DFT results

a near-interface Si dangling bond backed by three C, SiO2 on 4H-SiC(11-20) (0.8 Å into the 4H-SiC from interface 1, total charge +1, reaction: Si-H + H on an anion → bare Si + H2) was studied in DFT-r2SCAN (remark: one path at one site in one model; the H2 is bound to the site; the same calculation in HSE06 missed its lab check), where its barrier for the forward reaction equals 0.85 eV, its backward barrier equals 0.06 eV and its reaction energy equals 0.79 eV.
The Al(Zr)-Cl(O) complex in monoclinic ZrO2 (P2_1/c) (charge -1, spin 1/2, on the O site with 3 Zr at a mean 2.09 Å, about C1 symmetry, nucleus: Zr with 7 O at 2.05 to 2.30 Å, 3.29 Å from the atom with the most spin) was studied in DFT-HSE06 (remark: not checked against measurements), where its e²qQ/h (⁹¹Zr) equals -22.1 MHz and its EFG asymmetry parameter η equals 0.29.
Within DFT-r2SCAN, a Zn atom (with a share of the trapped electrons; neighbours O at 2.01, 2.07 and 2.16 Å; nearest metal Zn at 2.44 Å; 1.72 Å from the defect) at an O vacancy (charge 0; the missing O was bonded to 4 Zn; nearest metals Zn at 1.5 Å, Zn at 1.7 Å, Zn at 2.4 Å, Zn at 2.9 Å and Zn at 3.0 Å) in amorphous gallium zinc oxide with an atomic Ga:Zn ratio of 1:5 (remark: not checked against measurements; a learned potential made the glass; includes a lasting rearrangement of the glass; with the core hole its sign may differ) is found to have a Zn 1s binding energy shift without final-state effects, relative to the Zn average in the defect-free film of 0.38 eV and an initial-state ΔBE(Zn 1s) vs. the same atom without the defect of 0.71 eV.
Within r²SCAN+rVV10//rev-vdW-DF2, the surface step SiIOCH(CH2N(CH3)2)(CH3)* → dmap* + SiI* on the Ni/Si-terminated NiSi(010) surface (axes b < a < c) (dmap: 1-dimethylamino-2-propoxide) (remark: not checked against measurements) is found to have a ΔEr (each adsorbed species calculated separately) of -0.32 eV.